Calculated properties

* Mn3HgTe4 in Pm: rev-vdW-DF2+SOC (remark: not the ground state) magnetic moment per atom 1.85 μB/atom
* rhombohedral Ti₃S in R-3c: r2SCAN volume per atom 17.0 Å³ per atom
* cubic AgTi₃ in Pm-3n, -2% biaxial strain in the (001) plane: PET-OMat-S (machine-learned potential) wavenumber of the lowest-lying optical phonon at the Brillouin zone centre (negative if imaginary) 113.4 cm⁻¹
* trigonal Ag₂CaSe₂ in P-3m1: PET-MAD-S 1.6 (machine-learned potential) VRH shear modulus G 21.11 GPa, Young's modulus (Voigt–Reuss–Hill average) 56.16 GPa, C11 87.74 GPa, C12 43.75 GPa, C13 38.42 GPa, C33 80.07 GPa